We ran ωB97M-V//ωB97X-D3(BJ) on gaseous RhCl3 (name: rhodium trichloride) (remark: a ground state's spin is unsure) and found that its S–T gap E_triplet − E_singlet (without ZPVE) is 0.06 eV and its singlet–quintet electronic energy gap (E_quintet − E_singlet) is 0.41 eV.
We ran rev-vdW-DF2 on the band of the Si-Cl stretch of Cl bonded to Si (mixed with the antisymmetric Si-C stretch of C bonded to four Si; skeletal bend at C bonded to four Si; the higher in wavenumber of 2 such; one mode per cell) at the reacting site after the step SiH2Cl2(g) → SiH2Cl* + Cl* (at the two atoms of one dimer (bare Si and bare C)) on otherwise H-terminated Si(001)-2×1 (cell area 2.4 nm²) (remark: the product may have lower forms) and found that its average length of the bonds undergoing the stretching vibration is 2.072 Å.
We ran RPBE//rev-vdW-DF2 on the reaction Ru(CH2CHCHCH2)(PhEt)* + O* → Ru(PhEt)* + CH2CHCHCH2O* on Ru(0001) (PhEt: ethylbenzene) (remark: only an estimate, as no saddle converged) and found that its ETS − EIS, with the reactants adsorbed separately as the initial state is 2.14 eV.
When a Zn atom (bonded to 4 O; 3.72 Å from the defect) at interstitial H (charge +1; as a hydroxyl; nearest metals Zn at 2.3 Å, Ga at 2.4 Å, Zn at 2.8 Å, In at 3.0 Å and Ga at 3.1 Å) in InGaZnO4 in the amorphous state is calculated with r²SCAN (remark: such values missed their lab check; a learned potential made the glass; the structure isn't a minimum in HSE06; includes a lasting rearrangement of the glass), the electric quadrupole interaction constant C_Q(⁶⁷Zn) is 22.3 MHz and the asymmetry parameter of the nuclear quadrupole interaction is 0.30.